Simulation summary

orthorhombic manganese(III) fluoride (space group Pbam) | r2SCAN+U | site moments (Mn): 3.31 μB [expt.: MnF3 (monoclinic, C2/c): ordered moment 4 μB (for Mn, 4.2 K)]